According to DFT (PBEsol), VCo (Pm-3m) (+3% uniaxial strain along [111]) has an atomic orbital magnetic moment (most magnetic element) of 0.038 μ_B, a ΔE vs. the undeformed cell of 8.223 meV atom⁻¹ and an applied uniaxial stress (σ > 0 for tension) of 7.437 GPa. According to r2SCAN meta-GGA, Ni3Pt4Cu (P4/mmm) (+1% uniaxial strain along [001]) (remark: doubtful) has an atomic orbital magnetic moment (most magnetic element) of 0.044 μ_B, a ΔE vs. the undeformed cell of 0.638 meV atom⁻¹ and an applied uniaxial stress (σ > 0 for tension) of 1.428 GPa. At the DFT (PBEsol) level, full-Heusler ZrCo2Ga (Fm-3m) shows an atomic orbital magnetic moment (most magnetic element) of 0.018 μ_B. At the DFT (PBEsol) level, CoPt6In (P4/mmm) (remark: not the ground state) shows an atomic orbital magnetic moment (most magnetic element) of 0.021 μ_B, a Poisson's ratio (Voigt–Reuss–Hill average) of 0.361, a speed of sound (longitudinal, polycrystalline) of 4.304 km s⁻¹, a transverse acoustic velocity v_T in polycrystalline form of 2.009 km s⁻¹ and a Debye temperature from elastic constants of 272.9 K. According to DFT (PBEsol), CoPdNi (Imm2) has an atomic orbital magnetic moment (most magnetic element) of 0.081 μ_B. According to DFT (PBEsol), CuCo3Al2 (P4/mmm) has an atomic orbital magnetic moment (most magnetic element) of 0.018 μ_B, a Poisson's ratio (Voigt–Reuss–Hill average) of 0.270, a speed of sound (longitudinal, polycrystalline) of 6.762 km s⁻¹, a transverse acoustic velocity v_T in polycrystalline form of 3.798 km s⁻¹ and a Debye temperature from elastic constants of 563.8 K. At the DFT (PBEsol) level, NiRhPdGa (F-43m) (+1% biaxial strain in the (001) plane) shows an atomic orbital magnetic moment (most magnetic element) of 0.075 μ_B, a ΔE vs. the undeformed cell of 0.765 meV atom⁻¹ and an average in-plane stress (tensile positive) of 1.012 GPa. At the rVV10 level, MnRu2PdCo2 (P4mm) (remark: not the ground state) shows an atomic orbital magnetic moment (most magnetic element) of 0.024 μ_B, a Poisson's ratio (Voigt–Reuss–Hill average) of 0.276, a speed of sound (longitudinal, polycrystalline) of 5.404 km s⁻¹, a transverse acoustic velocity v_T in polycrystalline form of 3.004 km s⁻¹ and a Debye temperature from elastic constants of 422.1 K. At the DFT-LDA level, MnFe2Ni (P4/mmm) (remark: doubtful) shows an atomic orbital magnetic moment (most magnetic element) of 0.042 μ_B. According to DFT-LDA, FeCoPtPd (Pmmm) has an atomic orbital magnetic moment (most magnetic element) of 0.092 μ_B. At the DFT (PBEsol) level, VFeRhPt (Pmmm) (at 12 GPa) (remark: doubtful) shows an atomic orbital magnetic moment (most magnetic element) of 0.056 μ_B. According to DFT (PBEsol), MnGaAl2 (I4/mmm) has an atomic orbital magnetic moment (most magnetic element) of 0.007 μ_B.